{"formula": "orthorhombic C₈H₅F₆NO₄S₂", "sg": "Fdd2, #43", "xc": "HSE06 hybrid DFT", "calculated band gap E_g [eV]": 5.36}
{"formula": "rhombohedral Na₃Y₃NpS₈", "sg": "R-3m, #166", "xc": "r2SCAN meta-GGA", "DOS effective mass m_d* of the conduction band [mₑ]": 7.8, "CB effective density of states at 300 K [cm^-3]": 5.5e+20, "E(next same-spin CB) − E(lowest CB) [eV]": 0.02, "hole effective mass m_p* [mₑ]": 13, "DOS effective mass m*_DOS (holes) [mₑ]": 9.0, "effective density of states at the valence band edge at 300 K [cm^-3]": 6.8e+20}
{"formula": "triclinic RaCuP₂O₇", "sg": "P-1, #2", "xc": "r2SCAN meta-GGA", "magnetic moment [μB per atom]": 0.00}
{"formula": "Zr4Ni3Cu", "sg": "Pmm2", "xc": "r2SCAN meta-GGA", "4d-projected local density of states at the Fermi level per eV per zirconium atom": 0.77, "3d-projected local density of states at the Fermi level per eV per nickel atom": 0.27, "3d-projected local density of states at the Fermi level per eV per copper atom": 0.11}
{"formula": "C12H17NO6", "sg": "P21", "xc": "r²SCAN+rVV10", "mean Bader charge on carbon atoms [e]": 0.38, "mean Bader charge on hydrogen atoms [e]": 0.24, "mean Bader charge on oxygen atoms [e]": -1.23, "mean Bader charge on nitrogen atoms [e]": -1.15}
{"formula": "monoclinic BaF₃", "sg": "P2₁/m, #11", "xc": "r2SCAN meta-GGA", "fully spin-polarised energy range at the top of the valence band [eV]": 0.10, "energy of the other spin channel's band edge above the conduction band minimum [eV]": 7.37}
{"formula": "CePaTi2O8", "sg": "I-4", "xc": "r2SCAN meta-GGA", "formation energy [eV per atom]": -3.59}
{"formula": "cubic Mg₃ZnTe₄", "sg": "P-43m, #215", "xc": "r²SCAN+rVV10", "DOS effective mass m_d* of the conduction band [mₑ]": 0.32, "CB effective density of states at 300 K [cm^-3]": 4.5e+18, "spacing of the two lowest CBs [eV]": 0.54, "hole effective mass m_p* [mₑ]": 0.85, "DOS effective mass m*_DOS (holes) [mₑ]": 2.8, "effective density of states at the valence band edge at 300 K [cm^-3]": 1.2e+20}
{"formula": "Ba2Mg4Zn3Al", "sg": "P-4m2", "xc": "r2SCAN meta-GGA", "volume [Å^3/atom]": 26.7}
{"formula": "monoclinic CaGaGe₃", "sg": "P2₁/m, #11", "xc": "r2SCAN meta-GGA", "ω_p [eV]": 3.15, "root-mean-square Fermi velocity [×10⁵ m/s]": 6.50, "bulk resistivity × electron mean free path [×10⁻¹⁶ Ω m²]": 34.0, "smallest intraband plasma frequency [eV]": 2.20, "maximum plasma frequency [eV]": 4.04, "ρλ product along the best axis [×10⁻¹⁶ Ω m²]": 21.4}
{"formula": "Y6Cu2Al", "sg": "Immm", "xc": "r2SCAN meta-GGA", "density of states at the Fermi energy [per eV per atom]": 0.76}
{"formula": "orthorhombic Pd₁₄CuIn", "sg": "Amm2, #38", "xc": "r2SCAN meta-GGA", "average Bader volume of Pd [Å^3]": 15.3, "average Bader volume of Cu [Å^3]": 11.8, "average Bader volume of In [Å^3]": 14.1}
{"formula": "SrYAgTeSe2", "sg": "Cmcm", "xc": "r²SCAN+rVV10", "effective mass of holes in the a direction [mₑ]": 0.23, "effective hole mass along the crystallographic c axis [mₑ]": 0.96, "m_h* along b [mₑ]": 22}
{"formula": "monoclinic Au₆InAl", "sg": "C2/m, #12", "xc": "r2SCAN meta-GGA", "450 nm reflectance [%]": 57, "550 nm reflectance [%]": 70, "633 nm reflectance [%]": 75, "650 nm reflectance [%]": 76}
{"formula": "rhombohedral Ba₂BiBr", "sg": "R-3m, #166", "xc": "r²SCAN+rVV10", "EFG tensor eigenvalue V_zz for Ba [×10²¹ V/m²]": 5.43, "EFG asymmetry parameter η at the Ba site": 0.00, "Ba quadrupolar coupling constant C_Q (absolute value) [MHz]": 31.0, "frequency of the uppermost Ba NQR line [MHz]": 15.5, "EFG tensor eigenvalue V_zz for Bi [×10²¹ V/m²]": 14.3, "EFG asymmetry parameter η at the Bi site": 0.00}
{"formula": "tetragonal ZrCo₂Ni₄", "sg": "I4/mmm, #139", "xc": "r2SCAN meta-GGA", "spectral width of the hyperbolic regime [eV]": 0.00, "⟨ε_2^inter⟩ (800–2500 nm)": 61}